Simulation summary

HSEsol gives a sheet of Ni5SnSe2 (I4/mmm) (2 layers) a mean density of states in a window of roughly ±0.2 eV centred on E$_{F}$ of 0.407 states/eV per atom.

HISS gives SrZnGa (Imm2) a mean density of states in a window of roughly ±0.2 eV centred on E$_{F}$ of 0.323 states/eV per atom.

DFT (r2SCAN) gives the (100) surface of Ga$_{2}$Pt$_{2}$Ca (P4/nmm, #129) (t$_{film}$ = 6.1 Å) a mean density of states in a window of roughly ±0.2 eV centred on E$_{F}$ of 0.258 states/eV per atom.

LDA (VWN) predicts that the (0001) surface of MoV$_{4}$ (R$\bar{3}$m, #166) (t$_{film}$ = 17.4 Å) has a mean density of states in a window of roughly ±0.2 eV centred on E$_{F}$ of 1.521 states/eV per atom.

hybrid DFT (HSE06) predicts that the (11-20) surface of ZrPtGe (P63mc) (6.4 Å film) has a mean density of states in a window of roughly ±0.2 eV centred on E$_{F}$ of 0.549 states/eV per atom.

rev-vdW-DF2 gives the (10-10) surface of Mg2Si (P-62m) (18.2 Å film) a mean density of states in a window of roughly ±0.2 eV centred on E$_{F}$ of 0.228 states/eV per atom.

hybrid DFT (HSE06) gives the (110) surface of ZnRhIrSi (F$\bar{4}$3m, #216) (t$_{film}$ = 10.4 Å) a mean density of states in a window of roughly ±0.2 eV centred on E$_{F}$ of 0.290 states/eV per atom.

r²SCAN+rVV10+SOC gives the (10$\bar{1}$0) surface of Ga$_{3}$PtNb$_{2}$ (P6$_{3}$/mmc, #194) (t$_{film}$ = 13.4 Å) a mean density of states in a window of roughly ±0.2 eV centred on E$_{F}$ of 0.508 states/eV per atom.

DFT (PBEsol) gives the (101) surface of CuFe$_{2}$Zr$_{3}$ (P4/mmm, #123) (t$_{film}$ = 8.9 Å) a mean density of states in a window of roughly ±0.2 eV centred on E$_{F}$ of 0.904 states/eV per atom.

HSEsol gives MoNb (P4/nmm, #129) a mean density of states in a window of roughly ±0.2 eV centred on E$_{F}$ of 0.522 states/eV per atom.

DFT (r2SCAN) gives the (11-20) surface of Sr2PdCuAs2 (P-6m2) (6.3 Å film) a mean density of states in a window of roughly ±0.2 eV centred on E$_{F}$ of 0.694 states/eV per atom.

DFT (PBEsol) gives the (001) surface of NiFeSe$_{4}$ (P2$_{1}$/c, #14) (t$_{film}$ = 11.5 Å) a mean density of states in a window of roughly ±0.2 eV centred on E$_{F}$ of 0.563 states/eV per atom and a largest atomic spin magnetic moment of 0.000 Bohr magnetons.

DFT (PBEsol) gives the (010) surface of Pd$_{4}$Pt$_{5}$ (Immm, #71) (t$_{film}$ = 16.5 Å) a mean density of states in a window of roughly ±0.2 eV centred on E$_{F}$ of 2.026 states/eV per atom.

DFT (PBEsol) gives the (010) surface of Ti4W (P21/m) (4.6 Å film) a mean density of states in a window of roughly ±0.2 eV centred on E$_{F}$ of 1.837 states/eV per atom.

DFT (PBEsol) gives a thin film exposing the (010) face of AlNiCa (~8 Å thick, indexed on the ordered crystal's axes, outermost Ni replaced by Co) a mean density of states in a window of roughly ±0.2 eV centred on E$_{F}$ of 0.764 states/eV per atom, a spin polarization near the Fermi level of -45.76 % and a largest atomic spin magnetic moment of 0.809 Bohr magnetons.

rMS-RPBEl predicts that a freestanding sheet of ordered TiS$_{0.5}$Te$_{1.5}$ (Pm, #6) (1L nanosheet) has a mean density of states in a window of roughly ±0.2 eV centred on E$_{F}$ of 0.329 states/eV per atom.

DFT (r2SCAN) gives a thin film exposing the (001) face of Ir$_{2}$Mo (~11 Å thick ({0001} of the parent hexagonal lattice), outermost Ir replaced by Rh) a mean density of states in a window of roughly ±0.2 eV centred on E$_{F}$ of 0.935 states/eV per atom.

hybrid DFT (HSE06) gives the (100) surface of InPd$_{7}$ (I4/mmm, #139) (t$_{film}$ = 7.8 Å) a mean density of states in a window of roughly ±0.2 eV centred on E$_{F}$ of 0.686 states/eV per atom.

r²SCAN+D3(BJ) gives In$_{2}$PdZr (P4/mmm, #123) a mean density of states in a window of roughly ±0.2 eV centred on E$_{F}$ of 0.375 states/eV per atom and a mean carrier speed at the Fermi energy of 6.520 10⁵ m/s.

DFT (PBEsol) gives the (100) surface of ZnCuPt$_{2}$ (I4/mmm, #139) (t$_{film}$ = 9.9 Å) a mean density of states in a window of roughly ±0.2 eV centred on E$_{F}$ of 0.353 states/eV per atom.

DFT (r2SCAN) gives the (110) surface of ScSbSe (P4/nmm, #129) (t$_{film}$ = 8.0 Å) a mean density of states in a window of roughly ±0.2 eV centred on E$_{F}$ of 0.499 states/eV per atom.

hybrid DFT (HSE06) gives the (110) surface of Nb$_{2}$TiAs (I$\bar{4}$, #82) (t$_{film}$ = 14.4 Å) a mean density of states in a window of roughly ±0.2 eV centred on E$_{F}$ of 0.550 states/eV per atom.

r²SCAN+SOC predicts that the (110) surface of Zn$_{5}$Pd$_{4}$Zr (P4/mmm, #123) (t$_{film}$ = 6.5 Å) (remark: doubtful) has a mean density of states in a window of roughly ±0.2 eV centred on E$_{F}$ of 0.376 states/eV per atom.

DFT (LDA) predicts that PdPtZr$_{6}$ (I4/mmm, #139) has a mean density of states in a window of roughly ±0.2 eV centred on E$_{F}$ of 0.801 states/eV per atom.